Formula & System & Functional & Remark & ¹¹⁵In quadrupole coupling C_Q (eQV_zz/h) [MHz] \\
\hline
amorphous In-Zn-O with In:Zn = 2:1 & In atom (bonded to 5 O and 1 H; to 6 O without the defect; 2.31 Å from the defect) at an O vacancy holding two H (charge +2; as one H on metal and a hydroxyl; the missing O was bonded to 4 In; nearest metals In at 1.9 Å, In at 2.4 Å, In at 2.5 Å, In at 2.9 Å and Zn at 3.5 Å) & LAK on r2SCAN geometries & such values missed their lab check, which had only other elements; a learned potential made the glass & 273 \\